Experimentally, Ag2CdGeS4 (Pna21) has a density of 4.827 g/cm³ (orthorhombic, Pna2_1, X-ray density).
Q: What does r2SCAN meta-GGA give for Ag2CdGeS4 (space group Pna21)?
A: The density is 4.76 g/cm³, the energy above competing phases is -14 meV/atom and the cohesive energy is 3.26 eV/atom.

Q: What does r2SCAN meta-GGA give for orthorhombic ordered Ga0.5Al0.5N (space group Pmc21, orthorhombic)?
A: The energy of formation is -1.14 eV per atom.

Q: What does r2SCAN meta-GGA give for orthorhombic Ta2BBi (space group Cmcm, orthorhombic)?
A: The density is 13.03 g/cm³, the energy above competing phases is 180 meV/atom, the cohesive energy is 6.34 eV/atom and the states at Fermi level is 0.46 per eV per atom.

Q: What does r2SCAN meta-GGA give for a (011)-oriented surface of orthorhombic NaGdTaNbO7 (space group Imma, orthorhombic) (remark: may be polar)?
A: The surface energy is 1.55 J/m².